Simulation summary

* lone Ta in HfO2 at Δμ(O) = −1 eV: VASP (PBEsol, Makov-Payne) thermal ionization energy of the first trapped electron 0.495 eV, optical trap depth of the first electron 1.08 eV, binding energy 0.000 eV